Computed values

1. Fe (001) (Fm-3m, No. 225), 3.6 Å film: WC total magnetic moment per atom 2.6 μB per atom